Compound  Case  Functional  Remark  ¹⁷O Fermi contact term [MHz]  A_dip(¹⁷O) (A∥ = A_iso + 2A_dip) [MHz]  CQ(¹⁷O) [MHz]  Atomic spin population (Voronoi partitioning) [electrons]
m-hafnium dioxide  Al incorporated on the Hf sublattice adjacent to Ta incorporated on the Hf sublattice, charge +1, spin 1/2, about C1 symmetry, nucleus: O with 1 Al at 1.84 Å and 2 Hf at 2.04 to 2.14 Å, 2.64 Å from the atom with the most spin  PBEsol on HSE06 geometries  a lower, rearranged state exists  -7.93  -14.7  -1.03  0.094